Within r2SCAN+rVV10, the short-circuited Mo(110)/Pca2_1-Hf0.5Zr0.5O2(001)/Mo(110) heterostructure (8 cation planes thick, ordered alloy, bcc Mo strained to fit the film, abrupt single-domain model, polarization counted from cubic fluorite, polarized from bottom to top, with one added H atom in the top electrode, one per 79 Å², neutral cell, planes counted from the interface that the polarization points away from) (remark: not checked against measurements) is found to have a defect-induced band shift in cation layer 7 with respect to the Fermi level of -0.02 eV and a defect-induced band shift in cation layer 8 with respect to the Fermi level of -0.03 eV.
the short-circuited W(110)/Pca2_1-Hf0.5Zr0.5O2(001)/W(110) heterostructure (8 cation planes thick, ordered alloy, bcc W strained to fit the film, abrupt single-domain model, polarization counted from cubic fluorite, polarized from bottom to top, with one added H atom between cation planes 4 and 5 from the bottom, one per 79 Å², neutral cell, planes counted from the interface that the polarization points away from) was studied in r2SCAN+rVV10 (remark: not checked against measurements), where its defect-induced band shift in cation layer 7 with respect to the Fermi level equals -0.16 eV and its defect-induced band shift in cation layer 8 with respect to the Fermi level equals 0.00 eV.